crystal & theory & remark & result \\
\hline
O2 on monolayer palladium supported on gold (111) with 1/4 monolayer of adsorbed oxygen & r2SCAN (our DFT code, free layers: 2, k points: 12, layers: 4) & - & O2 dissociation barrier 0.43 eV; O2 dissociative adsorption energy -1.96 eV; work function before O2 arrives 5.63 eV \\
oxygen adsorbed on a single atomic layer of technetium over platinum on palladium (111) & the mean of r2SCAN and BEEF-vdW & - & O adsorption energy at 1/4 ML -3.83 eV; O adsorption energy from 1/4 to 1/2 ML -3.39 eV; O adsorption energy from 1/2 to 1 ML -3.03 eV; change in work function at 1/4 ML -0.04 eV; upright O vibration at 1/4 ML 469 cm⁻¹; energy of swapping the top two layers under oxygen 0.92 eV/atom \\
chemisorbed oxygen on two monolayers of Ni on Cu(111) at -1% strain & the mean of r2SCAN and BEEF-vdW & may be unconverged & change in work function at 1/4 ML 0.93 eV \\
a-Co0.50Si0.50/Si interface model 2 with P_Si in plane 2 (site 1, 4 Si in the first shell) & r2SCAN (VASP, relaxed, k points: 4) & - & segregation energy from the bulk -0.84 eV; shift of the electron barrier -0.300 eV; volume added by the dopant -1.94 Å³ \\
oxygen on V(110), after 100 L of O2 at 350 K & PET-MAD (a learned potential) & - & adsorption energy of the last O atoms -3.83 eV; mean O adsorption energy -5.51 eV \\
carbon hopping along O-Si⁴⁺-O at the +4.0%-strained Si(110)/SiO2 interface (model A, around site 8, Si-O-Si bond angles of 129° and 153°) & PET-MAD (a learned potential) & - & energy change in the hop -0.550 eV; migration barrier 1.79 eV \\
second variant of the (10-13) grain boundary in ruthenium with carbon occupying interstice 2 & r2SCAN (CP2K, on a learned potential's structure, mesh ang: 28, transmission mesh ang: 130) & - & specific resistance 0.75 fΩ m² \\
Cu Σ9(114) GB with S segregated to the spacious substitutional site & r2SCAN (our DFT code, on a learned potential's structure, coarse mesh) & - & segregation energy per defect -0.0800 eV; boundary energy 0.67 J/m² \\
oxygen on a monolayer of Co on Co on Ni(111) at -2% strain & r2SCAN (our DFT code, free layers: 2, k points: 12, layers: 4) & - & O adsorption energy at 1/4 ML -2.70 eV; O adsorption energy from 1/4 to 1/2 ML -1.56 eV \\
O* on +1%-strained Re_ML/Tc/Re(0001) & the mean of r2SCAN and BEEF-vdW & - & O adsorption energy at 1/4 ML -3.63 eV; energy of swapping the top two layers under oxygen -0.21 eV/atom \\
Al_Si at the a-Ti0.50Si0.50/Si interface (wide sample 9, layer 1, site 5, nearest neighbors: 2 Ti, 3 Si) & r2SCAN (VASP, relaxed) & - & segregation energy from the bulk -1.27 eV; shift of the electron barrier 0.03 eV; volume added by the dopant 5.82 Å³ \\
P for Si in plane 1 (site 2, with 2 Ti and 2 Si as neighbours) at a contact of amorphous Ti0.50Si0.50 on Si, sample 10 & r²SCAN & - & volume added by the dopant -5.20 Å³; energy left once the dopant is taken out 0.0010 eV; volume change left once the dopant is taken out, in size 0.045 Å³ \\
B jump along Si(0)-Si(II)-O in model B of the Si(001)–SiO2 interface strained by -1.2% (entry no. 29, Si-Si distance 2.36 Å, Si-O-Si angle 143°) & HSE06 (VASP, on relaxed structures, arrangements: 3) & - & formation energy relative to the atom in crystalline Si 2.06 eV \\
(10-13) grain boundary in Ru with interstitial S at site 1 & PET-MAD (a learned potential) & - & segregation energy per defect -0.27 eV; boundary energy 0.43 J/m²; excess volume 0.461 Å \\
H2FSi-OH & ωB97M-V (PySCF) & - & reaction energy with an F atom -1.126 eV \\
Σ = 3 (111) boundary in molybdenum with carbon occupying interstice 1 (3-fold cell) & r²SCAN & - & segregation energy per defect -2.42 eV; boundary energy 1.31 J/m²; excess volume 0.347 Å; specific resistance 0.781 fΩ m² \\
N-decorated Σ3(112) GB in W (interstitial position 1) & r2SCAN (our DFT code, on a learned potential's structure, mesh ang: 32, spin orbit: True) & - & segregation energy per defect -1.93 eV; boundary energy -1.66 J/m² \\
oxygen on a monolayer of Rh on Ru on Os(0001) & r2SCAN (our DFT code, four layers) & - & O adsorption energy at 1/4 ML -2.11 eV; change in work function at 1/4 ML 0.47 eV \\
P substituting for Ge in an amorphous Ti0.33(Si,Ge)0.67 contact film on Si0.5Ge0.5 (sample 3, site 5, 3 Ti and 2 Si neighbors) & a tunnelling model on r2SCAN (VASP, relaxed) & - & log10 of the contact resistivity in Ω cm² -9.13 \\
oxygen on Ru(0001), after 2 L of O2 at 200 K & BEEF-vdW (VASP) & - & adsorption energy of the last O atoms -2.12 eV; mean O adsorption energy -2.35 eV \\
a Σ9(114) grain boundary in Mo with O in hole 1 and C in hole 3 & HSE06 (VASP, on a learned potential's structure, coarse mesh) & - & segregation energy per defect -2.06 eV; boundary energy -0.81 J/m² \\
In for Si in the film (site 10, with 5 Ti and 3 Si as neighbours) at a contact of amorphous Ti0.50Si0.50 on Si, wide sample 6 & a tunnelling model on HSE06 + SOC & - & log10 of the contact resistivity in Ω cm² -8.53 \\
H-substituted Ir Σ27(115) grain boundary (structure II, tight site) & r2SCAN (our DFT code, on a learned potential's structure, mesh ang: 32, spin orbit: True) & - & segregation energy per defect -0.62 eV; boundary energy 1.27 J/m² \\
Si0.5Ge0.5 contacted by amorphous Ti0.50(Si,Ge)0.50 (wide sample 6) with Sb in place of Ge at site 6 of plane 4 (neighboring atoms: 2 Ge, 2 Si) & r2SCAN (VASP, relaxed, k points: 3, spin orbit: False) & - & segregation energy from the bulk -0.72 eV; shift of the electron barrier -0.428 eV; volume added by the dopant 8.74 Å³ \\
a Σ5(310) grain boundary in W with F in hole 1 & r²SCAN & - & excess volume 0.698 Å; specific resistance 1.675 fΩ m² \\
Ga hopping along Si⁰-Si²⁺-O at a Si(110)/SiO2 interface, model E (entry 32: Si-Si 2.33 Å, Si-O-Si 138°) & HSE06 (VASP, on relaxed structures, force limit: 0.02, mesh: 3, test path: True) & - & migration barrier 0.66 eV \\
a Σ5(310) grain boundary in Cu with C in hole 1 and C in hole 3 & PET-MAD (a learned potential) & - & segregation energy per defect -0.28 eV; boundary energy 0.5 J/m²; excess volume 0.687 Å \\
oxygen on a monolayer of Ir on Ru on Ir(111) & r2SCAN (VASP, free layers: 2, k points: 12, layers: 4, spin orbit: False) & - & O adsorption energy at 1/4 ML -1.62 eV; upright O vibration at 1/4 ML 514 cm⁻¹ \\
O/Rh(1 ML)/Ru(0001) (100 L O2 dosed at 300 K) & kinetic Monte Carlo on BEEF-vdW (VASP) & - & oxygen coverage 0.35 ML \\
oxygen on a monolayer of Re on Pt(111) at -4.9% strain & the mean of r2SCAN and BEEF-vdW & - & O adsorption energy at 1/4 ML -3.06 eV; upright O vibration at 1/4 ML 566 cm⁻¹; energy of swapping the top two layers under oxygen 0.66 eV/atom \\
As for Ge in plane 4 (site 3, with 1 Ge and 3 Si as neighbours) at a contact of amorphous Ti0.50(Si,Ge)0.50 on Si0.5Ge0.5, sample 2 & a tunnelling model on HSE06 + SOC & - & log10 of the contact resistivity in Ω cm² -9.40 \\
atomic oxygen on the Pd monolayer supported on Pt(111) & BEEF-vdW (VASP, free layers: 2, k points: 12, layers: 4) & - & O adsorption energy at 1/4 ML -1.06 eV; O adsorption energy from 1/4 to 1/2 ML -0.5 eV; O adsorption energy from 1/2 to 1 ML 0.68 eV \\